Simulation summary

Within ωB97M-V//r2SCAN+rVV10, bis(ethylcyclopentadienyl)ruthenium adsorbed on a full inhibitor layer of tris(dimethylamino)(methyl)silane (bound by SiMe(NMe2)3 + H* → SiC5H15N2* + C2H7N; 1.4 per nm²) on amorphous SiO2 film surface with an areal OH density of 4.1/nm² (simulation cell cross-section 1.45 nm²) (remark: not checked against measurements; one patch of a glass that a learned potential made; the slab has a lower form) is found to have a molecular adsorption energy, E(surface + molecule) − E(surface) − E(molecule) of -1.02 eV. Pyrrole adsorbed on amorphous Al2O3 film surface with an areal OH density of 7.2/nm² (simulation cell cross-section 1.11 nm²) was studied in optB88-vdW//r2SCAN+rVV10 (remark: not checked against measurements; includes a surface proton's move; one patch of a glass that a learned potential made; the slab has a lower form), where its molecular adsorption energy, E(surface + molecule) − E(surface) − E(molecule) equals -1.05 eV. HfI4 adsorbed on amorphous Ta2O5 film surface with an areal OH density of 4.7/nm² (simulation cell cross-section 1.27 nm²) was studied in rev-vdW-DF2//r2SCAN+rVV10 (remark: not checked against measurements; includes a surface proton's move; one patch of a glass that a learned potential made; the slab has a lower form), where its molecular adsorption energy, E(surface + molecule) − E(surface) − E(molecule) equals -2.26 eV. MoCl5 adsorbed on a full inhibitor layer of butylamine (bound by BuNH2 → C4H11N*; 1.7 per nm²) on amorphous Si3N4 with 4.3×10¹⁴ cm⁻² NH2 and 4.3×10¹⁴ cm⁻² NH (simulation cell cross-section 1.16 nm²) was studied in rev-vdW-DF2//r2SCAN+rVV10 (remark: not checked against measurements; one patch of a glass that a learned potential made; the slab has a lower form), where its molecular adsorption energy, E(surface + molecule) − E(surface) − E(molecule) equals -1.98 eV. Within rev-vdW-DF2//r2SCAN+rVV10, tricarbonyl(trimethylenemethane)ruthenium adsorbed on a full inhibitor layer of HCOOH (bound by HCOOH → CHO2* + ½ H2; 5.6 per nm²) on clean (100) surface of TiN (simulation cell cross-section 1.78 nm²) (remark: not checked against measurements) is found to have a molecular adsorption energy, E(surface + molecule) − E(surface) − E(molecule) of -0.46 eV. Bis(cyclopentadienyl)ruthenium adsorbed on amorphous HfO2 film surface with an areal OH density of 6.7/nm² (simulation cell cross-section 1.19 nm²) was studied in optB88-vdW//r2SCAN+rVV10 (remark: not checked against measurements; one patch of a glass that a learned potential made), where its molecular adsorption energy, E(surface + molecule) − E(surface) − E(molecule) equals -1.14 eV. Within RPBE//r2SCAN+rVV10, Mo(C6H6)2 adsorbed on pristine Co(0001) (simulation cell cross-section 0.84 nm²) (remark: not checked against measurements; a structure isn't fully relaxed; crowded by its periodic images; the adsorbed molecule has a nearly broken bond) is found to have a molecular adsorption energy, E(surface + molecule) − E(surface) − E(molecule) of 0.58 eV. Methoxo(methyl)bis(methylcyclopentadienyl)hafnium adsorbed on a full inhibitor layer of butylphosphonic acid (bound by BuPO3H2 → PC4H10O3* + ½ H2; 5.4 per nm²), less one molecule per cell, on bare W(110) (1.48 nm² cell) was studied in optB88-vdW//r2SCAN+rVV10 (remark: not checked against measurements; the reference layer relaxed to a lower form), where its molecular adsorption energy, E(surface + molecule) − E(surface) − E(molecule) equals -0.87 eV. (tert-butylimido)tris(dimethylamido)tantalum adsorbed on a full inhibitor layer of aniline (bound by aniline → C6H6N* + ½ H2; 1.9 per nm²) on pristine Ru(0001) (simulation cell cross-section 1.57 nm²) was studied in r2SCAN+rVV10 (remark: not checked against measurements), where its molecular adsorption energy, E(surface + molecule) − E(surface) − E(molecule) equals -1.15 eV. HfCl4 adsorbed on pristine Rh(111) (simulation cell cross-section 0.99 nm²) was studied in r2SCAN+rVV10 (remark: r2SCAN+rVV10's magnetism here may be an artefact), where its molecular adsorption energy, E(surface + molecule) − E(surface) − E(molecule) equals -2.68 eV. Within HSE06-D3(BJ)//r2SCAN+rVV10, tetrakis(dimethylamido)hafnium adsorbed on a full inhibitor layer of ethanol (bound by EtOH + OH* → C2H5O* + H2O; 4.1 per nm²) on amorphous TiO2 film surface with an areal OH density of 4.1/nm² (simulation cell cross-section 1.46 nm²) (remark: not checked against measurements; one patch of a glass that a learned potential made) is found to have a molecular adsorption energy, E(surface + molecule) − E(surface) − E(molecule) of -1.67 eV. CF3C2H4SH adsorbed on pristine Cu(111) (simulation cell cross-section 0.88 nm²) was studied in r2SCAN+rVV10, where its molecular adsorption energy, E(surface + molecule) − E(surface) − E(molecule) equals -0.97 eV.